formula & symmetry & case & method & remark & ²⁹Si HFC A$_{xx}$ (principal value of smallest magnitude) [MHz] & median-magnitude eigenvalue of A(²⁹Si) [MHz] & largest-magnitude principal component of A(²⁹Si) [MHz] \\
\hline
silicon & - & substitutional Al atom next to a Co interstitial, charge 0, spin 1, about C3v symmetry, nucleus: Si with 4 Si at 2.35 to 2.36 Å, 4.53 Å from the atom with the most spin, mean of 3 alike & HSE06 hybrid DFT & the isotropic part lacks core polarization & -3.13 & -3.26 & -4.47 \\
4H-silicon carbide & - & B replacing C next to an O interstitial, 4H polytype, charge +2, spin 1/2, on the quasi-cubic site of C, about Cs symmetry, nucleus: Si with 3 C at 1.84 to 1.86 Å and 1 B at 1.96 Å, 1.96 Å from the atom with the most spin, mean of 2 alike & HSE06 hybrid DFT & the isotropic part lacks core polarization & 8.20 & 8.33 & -53.9 \\
beta-silicon nitride & #176 & P replacing Si next to P replacing Si, charge +1, spin 1/2, about C1 symmetry, nucleus: Si with 4 N at 1.73 to 1.76 Å, 2.94 Å from the atom with the most spin & HSE06 hybrid DFT & this charge is never the stable one; the isotropic part lacks core polarization & -20.2 & -20.4 & -22.9 \\
α-quartz SiO2 & P3221 & Ga on Si's site, charge 0, spin 1/2, about C1 symmetry, nucleus: Si with 4 O at 1.59 to 1.69 Å, 1.69 Å from the atom with the most spin & HSE06 hybrid DFT & HSE06, which gave the structure, may spread the hole too far; the isotropic part lacks core polarization & 31.5 & 33.7 & 34.7 \\